{"formula": "amorphous In-Ga-Zn oxide (In:Ga:Zn = 2:1:2)", "case": "Zn atom (bonded to 5 O; 3.29 Å from the defect) at an O vacancy holding two H (charge +2; as one H on metal and a hydroxyl; the missing O was bonded to 3 In and 1 Zn; nearest metals Zn at 1.9 Å, In at 2.1 Å, In at 2.2 Å, Ga at 3.7 Å and In at 3.8 Å)", "xc": "LAK on r2SCAN geometries", "remark": "such values missed their lab check; a learned potential made the glass", "⁶⁷Zn quadrupole coupling constant (C_Q) [MHz]": 12.1}
{"formula": "In-Zn-O in the amorphous phase (In:Zn at. ratio 1:2)", "case": "Zn atom (bonded to 4 O; 3.98 Å from the defect) at interstitial H (charge -1; as H on metal; nearest metals Zn at 1.6 Å, Zn at 1.7 Å, In at 2.8 Å, Zn at 2.8 Å and Zn at 3.3 Å)", "xc": "LAK on r2SCAN geometries", "remark": "such values missed their lab check; a learned potential made the glass; usually not the lowest form at this charge", "⁶⁷Zn quadrupole coupling constant (C_Q) [MHz]": -10.3}
{"formula": "Ga-Zn-O in the amorphous phase (Ga:Zn at. ratio 1:2)", "case": "Zn atom (bonded to 4 O; 1.68 Å from the defect) at an O vacancy (charge 0; the missing O was bonded to 4 Zn; nearest metals Zn at 1.7 Å, Zn at 1.8 Å, Zn at 2.0 Å, Zn at 3.1 Å and Zn at 3.3 Å)", "xc": "DFT-r2SCAN", "remark": "such values missed their lab check; a learned potential made the glass", "⁶⁷Zn quadrupole coupling constant (C_Q) [MHz]": -18.1, "EFG asymmetry parameter η": 0.55}
{"formula": "In-Ga-Zn oxide (amorphous, 3:1:2 metal atomic ratio)", "case": "Zn atom (bonded to 4 O; 3.41 Å from the defect) at an O vacancy (charge +2; the missing O was bonded to 2 In, 1 Ga and 1 Zn; nearest metals In at 1.9 Å, Ga at 2.0 Å, In at 2.6 Å, In at 2.9 Å and Zn at 3.2 Å)", "xc": "LAK on r2SCAN geometries", "remark": "such values missed their lab check; a learned potential made the glass; includes a lasting rearrangement of the glass", "⁶⁷Zn quadrupole coupling constant (C_Q) [MHz]": -24.4}